DFT results

Y₂O₃ (amorphous), reaction Y-O + H2 → Y-H + H-O of one molecule with one Y-O bond, at one 2.28 Å bond picked for a low product, with the attacked Y bonded to 6 O, and the leaving O to 4 Y at angles of 89°, 100° and 134° to the bond, in the product | r2SCAN+rVV10 (remark: a learned potential made the glass; other bonds change too; the attacked bond doesn't fully break) | Y–O distance for the scissile bond (attacked to departing atom): 2.39 angstrom | r(Y_attacked–H_mol) for the molecule's attacking atom: 2.41 angstrom | distance between the attacking H of the molecule and the transferred H: 2.61 angstrom | distance between the leaving O and the transferred H: 0.99 angstrom